Computed values

formula	space group	system	functional	remark	result
NbRhNi	Amm2	(100) surface, 5.8 Å film	MS0	doubtful: it includes the strain energy of another functional's geometry	surface formation energy 2.6 J/m²
In<sub>2</sub>S<sub>3</sub>	Fddd, No. 70	neutral vacancy on the S sublattice (V<sub>S</sub>) (site 1 of 2), 40-site supercell, μ_S at the S-rich limit	PBEsol	-	formation enthalpy 1.9 eV
(001) AuAl<sub>8</sub> surface	I4/mmm, No. 139	4.0 Å thick layer	HSE03	-	calculated VBM–CBM gap 0.0 eV
MgEr<sub>2</sub>	I4/mmm, No. 139	-	PBEsol	-	net magnetization 1.5 Bohr magnetons per atom
BaBePH	P3m1	-	r2SCAN	-	Voigt–Reuss–Hill shear modulus 45.54 GPa; Young's modulus E in the Hill approximation 109.6 GPa; elastic tensor component C<sub>11</sub> 122.9 GPa; elastic tensor component C<sub>12</sub> 27.87 GPa; elastic tensor component C<sub>13</sub> 34.72 GPa; elastic tensor component C<sub>33</sub> 114.4 GPa
La<sub>4</sub>PtPd<sub>3</sub>	Pmm2, No. 25	-	PBEsol	-	DOS near E<sub>F</sub> (about ±0.4 eV) 0.750 states/eV per atom; Voigt–Reuss–Hill shear modulus 21.18 GPa; Young's modulus E in the Hill approximation 58.36 GPa; isotropic Poisson ratio (VRH) 0.377; longitudinal acoustic velocity (polycrystalline average) 3.443 km/s; aggregate shear-wave velocity V<sub>S</sub> 1.528 km/s
BaSrSbCl	R3m, No. 160	-	HSE06	doubtful	effective mass of electrons 0.45 m₀
(001) Au<sub>2</sub>SnBi surface	Pmmn, No. 59	7.8 Å thick layer	r2SCAN	-	workfunction 4.4 eV
K<sub>2</sub>MgSnTe<sub>4</sub>	I-42m, No. 121	-	SCAN	-	effective mass of electrons 0.40 m₀
NiC<sub>2</sub>N<sub>2</sub>S<sub>2</sub>	C2/m, No. 12	neutral antisite N on the S sublattice (N<sub>S</sub>), 42-atom supercell, elemental reference states	r2SCAN	doubtful: it includes the strain energy of another functional's geometry	formation enthalpy 1.8 eV
Fr<sub>2</sub>LaAgBr<sub>6</sub>	Fm-3m, No. 225	neutral native Br interstitial (Br<sub>i</sub>), 40 atoms/cell	PBEsol	doubtful	M<sub>tot</sub> per cell 0.000 μ_B; max. atomic spin moment m<sub>s</sub> 0.000 μ_B
W<sub>4</sub>Mo	I4/m, No. 87	Pb incorporated on the Mo sublattice (Pb<sub>Mo</sub>), 1/5 substitution	rev-vdW-DF2	doubtful: it includes the strain energy of another functional's geometry	substitution energy 3.9 eV